Computed values

Calculations on Si-Ge bond oxidation by H2O2 + HF in water (SiGe, cluster model SiH3-GeH3) (3 additional explicit water molecules, 1 M preassociated etchant, stepwise oxidation) with LC-ωPBE-D3(BJ)/SMD//B3LYP-D4 (remark: this method missed its lab check) yield a ΔGRC relative to isolated reactants (T = 25 °C) of 20.7 kJ mol⁻¹, a free energy of the adduct intermediate relative to the isolated reactants at 25 °C of 109.1 kJ mol⁻¹, a ΔG_TS2 relative to the separated reactants, concerted Ge-O formation, Si-Ge and O-O scission and 2 H transfers, 25 °C of 147.6 kJ mol⁻¹ and a Gibbs free energy change from the separated reactants to the product complex at 25 °C of -408.1 kJ mol⁻¹.

Calculations on hydrolytic cleavage of the silicon–oxygen bond of the SiO2 model compound Si(OH)3-OSi(OSiH3)3 by H2O in an aqueous medium (+3 explicit H2O, pure H2O, associative) with ωB97M-V/C-PCM//B3LYP-D4 (remark: this method missed its lab check) yield a ΔGRC relative to isolated reactants (T = 25 °C) of 13.2 kJ mol⁻¹, a ΔG(INT1, adduct) at 25 °C relative to separated reactants of 49.5 kJ mol⁻¹, a Gibbs free energy of the second intermediate (adduct) relative to the separated reactants at 25 °C of 85.4 kJ mol⁻¹, a TS3 free energy referenced to the free reactants (H transfer, 25 °C) of 79.1 kJ mol⁻¹, a Gibbs free energy change for forming the third intermediate (adduct) from the isolated reactants at 25 °C of 73.8 kJ mol⁻¹ and a Gibbs free energy change from the separated reactants to the product complex at 25 °C of 29.4 kJ mol⁻¹.